HSE06 gives orthorhombic CaCu₂GeS₄ in No. 23 an E_f of -0.88 eV atom⁻¹.

rVV10 gives Hf2ZrS3Te3 in P3m1 an E_f of -1.22 eV atom⁻¹.

BEEF-vdW gives orthorhombic La-Pd compound La₂Pd₃ in No. 71 an E_f of -0.79 eV atom⁻¹.

r2SCAN predicts that cubic sodium silver titanium sulfide (NaAg₃TiS₄) in No. 215 has an E_f of -0.84 eV atom⁻¹.